Computed values

Li2ScGaTe4 in I-4 by r2SCAN (remark: doubtful) => hole mass (harmonic mean over directions) 1.101 m_e
MgCd2ZnTe4 in R3m by r2SCAN => hole mass (harmonic mean over directions) 0.268 m_e
Ba3GeS5 in P-43m by mBEEF (remark: doubtful) => hole mass (harmonic mean over directions) 1.088 m_e
Cu4SnGeS6 in Cm by HSE12 (remark: doubtful) => hole mass (harmonic mean over directions) 0.408 m_e
BiSbSTeSe in Cm by r²SCAN+D3(BJ) => hole mass (harmonic mean over directions) 0.458 m_e, highest zone-centre vibration of the computed cell 235.7 cm⁻¹, energy of mixing from BiSbSTe2 and BiSbSSe2 in the Cm structure -9.282 meV/atom
HfSn2S3Se3 in P3m1 by rSCAN => hole mass (harmonic mean over directions) 0.349 m_e
BeHgSn2As4 in I-4 by AK13 => hole mass (harmonic mean over directions) 0.100 m_e
MgPb2S3 in Immm by SCAN+rVV10 (remark: doubtful) => hole mass (harmonic mean over directions) 0.269 m_e
KCuH2 in I-42d by PBEsol => hole mass (harmonic mean over directions) 0.605 m_e, shear modulus (Hill average) 16.29 GPa, Young's modulus (Hill average) 42.30 GPa, elastic constant C11 73.30 GPa, elastic constant C12 9.66 GPa
MgSrZn2O4 in I-42m by PBEsol => hole mass (harmonic mean over directions) 1.846 m_e, shear modulus (Hill average) 35.94 GPa, Young's modulus (Hill average) 96.24 GPa, elastic constant C11 242.7 GPa, elastic constant C12 102.4 GPa
Pb2Mg2STe2Se in Amm2 by r2SCAN (remark: doubtful: the gap is so narrow that the bands may be inverted) => hole mass (harmonic mean over directions) 0.192 m_e
PoTeSe4 in P2/m by r²SCAN+D3(BJ) (remark: doubtful) => hole mass (harmonic mean over directions) 0.356 m_e